{"compound": "Y₃LaSrGe₃O₁₃", "space_group": "P6₃, no. 173", "system": "temperature: 300", "method": "Boltzmann equation in the hybrid HSE06", "mean phonon thermal conductivity at room temperature from Boltzmann transport with the HSE06 hybrid functional [W/mK]": 1.28, "lattice thermal conductivity along the least conductive direction at room temperature (BTE, HSE06) [W/mK]": 1.17, "highest-to-lowest directional ratio of lattice thermal conductivity κl at room temperature obtained by solving the BTE with HSE06": 1.28, "mean phonon Γ/ω (HSE06, 300 K) [%]": 4.2, "fractional contribution of the wave-like channel to κph at room temperature (BTE, HSE06 force constants) [%]": 48.04}